Calculated properties

We ran HSE06-D3(BJ)//r2SCAN+rVV10 on a neutral N atom on Si's site in Br-covered Si(001)-2×1 (2.36 nm² cell) (remark: r2SCAN+rVV10 missed its lab check) and found that its ΔE_seg(9→1), site Br lost to the gas phase as ½ Br2, negative = favourable is -0.12 eV.